Simulation summary

Q: What does DFT (PBE) give for trigonal Sc2InGaO6 (space group P-3m1) (under uniaxial strain of -0.75% in the [0001] direction)?
A: The average volume per atom is 13 Å³/atom.

Task: estimate the EAM (force field) result for bcc Ni (remark: doubtful: the cell is unstable against strain in DFT).
Answer: c11 45.85 GPa, c12 114.0 GPa and c44 91.97 GPa

Task: estimate the DFT (PBEsol) result for monoclinic Ga4PAs2Sb (space group Pm) ((100) plane strained biaxially by -1.5%, remaining dimensions unchanged).
Answer: mean nearest-neighbor separation 2.411 Å, minimum distance from P to its nearest neighbors 2.339 Å and distance from P to its farthest first-shell neighbor 2.421 Å

Q: What does mBJ give for Y6ScAlN8 (space group C2/m)?
A: The orientationally averaged effective hole mass (harmonic average) is 0.466 m₀.